## triclinic C4H10O (space group P1, triclinic)
r2SCAN+rVV10 shifted to the HSE06 gap results
long-wavelength refractive index: 1.55
electronic dielectric constant: 2.39
index of refraction at 589 nm: 1.56
Δn (long-wavelength limit): 0.024
birefringence Δn at 589 nm: 0.024
Abbe no.: 76

## SrZnOSe (space group P63mc)
r2SCAN shifted to the HSE06 gap results
long-wavelength refractive index: 2.16
electronic dielectric constant: 4.68
index of refraction at 589 nm: 2.26
Δn (long-wavelength limit): 0.165
birefringence Δn at 589 nm: 0.209
Abbe no.: 16

## monoclinic KPbB5O9 (space group P2_1/c, monoclinic)
r2SCAN shifted to the HSE06 gap results
long-wavelength refractive index: 1.67
electronic dielectric constant: 2.80
index of refraction at 589 nm: 1.69
Δn (long-wavelength limit): 0.036
birefringence Δn at 589 nm: 0.038
Abbe no.: 49

## triclinic lithium scandium vanadium oxide (Li3Sc2VO6) (space group P-1, triclinic)
r2SCAN+U shifted to the HSE06 gap results
long-wavelength refractive index: 1.94
electronic dielectric constant: 3.77
index of refraction at 589 nm: 1.98
Δn (long-wavelength limit): 0.149
birefringence Δn at 589 nm: 0.163
Abbe no.: 36

## triclinic LiW6CCl18 (space group P1, triclinic)
r2SCAN+U shifted to the HSE06 gap results
long-wavelength refractive index: 2.33
electronic dielectric constant: 5.44
index of refraction at 589 nm: 2.36
Δn (long-wavelength limit): 0.123
birefringence Δn at 589 nm: 0.120
photon energy hν at the 1 per micron onset of direct absorption: 1.08 eV

## triclinic C5H4O2N4 (space group P-1, triclinic)
r2SCAN+rVV10 shifted to the HSE06 gap results
long-wavelength refractive index: 1.80
electronic dielectric constant: 3.23
index of refraction at 589 nm: 1.84
Δn (long-wavelength limit): 0.507
birefringence Δn at 589 nm: 0.562
Abbe no.: 26

## monoclinic arsenic dioxide (AsO2) (space group C2/c, monoclinic)
r2SCAN shifted to the HSE06 gap results
long-wavelength refractive index: 2.18
electronic dielectric constant: 4.77
index of refraction at 589 nm: 2.25
Δn (long-wavelength limit): 0.173
birefringence Δn at 589 nm: 0.193
Abbe no.: 25

## monoclinic Cu2CdSiTeSe3 (space group Cm, monoclinic)
r2SCAN shifted to the HSE06 gap results
long-wavelength refractive index: 2.84
electronic dielectric constant: 8.08
index of refraction at 589 nm: 3.17
Δn (long-wavelength limit): 0.090
birefringence Δn at 589 nm: 0.119
photon energy hν at the 1 per micron onset of direct absorption: 1.44 eV

## orthorhombic Ba2H3F (space group Pmc2_1, orthorhombic)
r2SCAN shifted to the HSE06 gap results
long-wavelength refractive index: 1.84
electronic dielectric constant: 3.39
index of refraction at 589 nm: 1.89
Δn (long-wavelength limit): 0.032
birefringence Δn at 589 nm: 0.038
Abbe no.: 24

## tetragonal potassium calcium tantalum oxide (KCa2Ta3O10) (space group P4/mmm, tetragonal)
r2SCAN shifted to the HSE06 gap results
long-wavelength refractive index: 1.93
electronic dielectric constant: 3.72
index of refraction at 589 nm: 1.97
Δn (long-wavelength limit): 0.054
birefringence Δn at 589 nm: 0.054
Abbe no.: 34

## monoclinic Tl2Cu(SeO4)2·6H2O (space group P2_1/c, monoclinic)
r2SCAN shifted to the HSE06 gap results
long-wavelength refractive index: 1.62
electronic dielectric constant: 2.64
index of refraction at 589 nm: 1.64
Δn (long-wavelength limit): 0.014
birefringence Δn at 589 nm: 0.014
Abbe no.: 58
measured: refractive index 1.6345 (monoclinic, single crystal, at 656 nm, least principal value), size of the birefringence 0.0324 (monoclinic Tutton's salt, single crystal, at 589 nm)

## Na5Pr4Si4O16F (space group I-4)
r2SCAN shifted to the HSE06 gap results
long-wavelength refractive index: 1.71
electronic dielectric constant: 2.93
index of refraction at 589 nm: 1.73
Δn (long-wavelength limit): 0.011
birefringence Δn at 589 nm: 0.011
Abbe no.: 56